1. MoIr in P4/mmm: DFT-r2SCAN formation energy from the elements -0.3 eV/atom
2. ThH₂I₂ in P3̄m1, temperature: 300, carriers: holes, doping: 19: AMSET in r²SCAN with spin-orbit coupling μp at 300 K from AMSET 30 cm² V⁻¹ s⁻¹, AMSET-predicted Seebeck coefficient α at nh = 10¹⁹ cm⁻³ and T = 300 K 268 μV/K, maximum p-type power factor at 300 K from AMSET 10.6 μW/(cm K²)